## La3B4 (Immm), neutral vacant B site (site 2 of 2), 35-site supercell
r²SCAN results
mean outward relaxation of the nearest neighbours around the defect: 0.244 Å
largest host-atom relaxation distance: 0.264 Å

## Pt3In2 (P63/mmc), Ga dopant on an In site (site 2 of 3), on 1 of 16 sublattice sites
GGA-PBEsol results
substitution energy E_sub: -0.14 eV

## ScTiCo2(110) slab (P4/mmm), d_slab = 4.2 Å
PET-OMat-S (machine-learned potential) results
surface energy γ: 1.53 J/m²

## MgWO4 (C2/c), sheet, 2 layers
rev-vdW-DF2 results
m_e*: 2.11 m_e

## ordered In0.25Al0.75As (Pmm2)
GGA-PBEsol results
elastic Debye temperature θ_D: 332.4 K

## ScWCr4 (F-43m), neutral Sc antisite on the Cr site, 24-atom supercell, elemental reference states
r2SCAN+rVV10 results
remark: doubtful
ΔE_f: 1.69 eV

## ordered In0.5Al0.5P (Pmm2), neutral vacant P site (site 3 of 6), 24-atom supercell, elemental reference states
GGA-PBEsol results
ΔE_f: 3.05 eV

## Sr4IrO6 (R-3c), Rh dopant on an Ir site, on 1 of 4 sublattice sites
r²SCAN results
cell spin magnetic moment: 4 μB
largest atomic spin magnetic moment: 0.705 μB

## Pt7Cu (Fm-3m), Ge substituting for Cu, 1 in 4
GGA-PBEsol results
electronic DOS in a window of about ±0.4 eV centered on the Fermi energy: 1.097 states/eV per atom

## AsSb2P3 (Cm)
r2SCAN+D4 results
remark: doubtful: it includes the strain energy of another functional's geometry
enthalpy of mixing ΔH_mix from the Cm end members AsP5 and AsSb5: 60.30 meV per atom

## ordered InP0.2As0.4Sb0.4 (Imm2), Al dopant on an In site (next to 2 P and 2 Sb), 10% Al doping
r²SCAN results
calculated energy separation between the highest filled and lowest empty states: 0.190 eV

## SrCO3 (Imm2)
DD-PBE0 results
calculated largest spacing between adjacent energy levels near the Fermi level: 8.494 eV
calculated energy separation between the highest filled and lowest empty states: 8.494 eV